Calculations on the (10-10) surface of LiNi5Sn3 in P6322 with DFT-r2SCAN (remark: on (10−10), with the saddle 0.23 eV below the gas) yield a barrier to splitting gaseous CO2 in r2SCAN of 0.00 eV.
Calculations on Mo3MnCa3NaO16 in P-4 with r2SCAN+rVV10 yield a bulk modulus of 72 GPa.
Calculations on the (201) surface of Pt9Al in P-1 with DFT-r2SCAN yield a work function of 5.59 eV.
With DFT-r2SCAN, we obtain for the (001) face of Lu2Si2O7 in P41212 a surface energy of 1.26 J/m2.